DFT results

With DFT (r2SCAN), we obtain for Ir1 Ru1 (P4/mmm) ((1+1) SL) an out-of-plane (c-axis) ρλ product of 4.071 10⁻¹⁶ Ω m².

Calculations on Fe1 Ni1 Se1 Te1 (P-6m2) ((2+2) SL) with DFT (PBE) yield a density of 7.628 g/cm³, a ⟨dNN⟩ of 2.529 Å, a cell parameter a of 3.928 Å, a c-axis length of 10.46 Å, an average distance d_avg from Fe to the 8 nearest atoms of 2.614 Å and an average distance d_avg from Ni to the 8 nearest atoms of 2.623 Å.

Calculations on SbTaC2 (P63mc) with vdW-DF2 (remark: doubtful: it includes the strain energy of another functional's geometry) yield a formation enthalpy of 0.50 eV per atom.

Calculations on a sheet of Sb2Se2Te (two layers, parallel, Se over Se) with DFT (r2SCAN) (remark: doubtful) yield an electron affinity χ of 4.14 eV.